Simulation summary

The recoil ejection of F from the surface of initially bare Si(100), with buckled dimers (p(2×2)), then modified (added F: 5.1 per nm²) (kick along the outward normal to the F atom, which has 1 F-Si bond to the surface and is outermost, 1.18 nm² cell at 0 K) was studied in RPBE on r2SCAN geometries (remark: the same calculation in r2SCAN missed its lab check on differences between elements' cohesive energies), where its unrelaxed removal energy of neutral F (all atoms fixed) equals 5.50 eV.